DFT results

Crystal  Symmetry  System  Functional  Remark  Substitution energy E_sub [eV]
Au3SnP7  No. 11  Al incorporated on the Sn sublattice, 1 out of 4  r2SCAN+rVV10  -  -0.95
Ge7Si7C2  No. 1  Co incorporated on the Si sublattice (site 2 of 7), 1 out of 14  DFT-HSE06  doubtful: it includes the strain energy of another functional's geometry  1.14
In2Al3BAs6  No. 8  Ga incorporated on the In sublattice (site 2 of 2), 1 out of 6  r2SCAN+D3(BJ)  -  -0.36
MgPbSe2  No. 12  S incorporated on the Se sublattice (next to 3 Mg and 3 Pb), 1 out of 16  DFT-r2SCAN  -  -0.24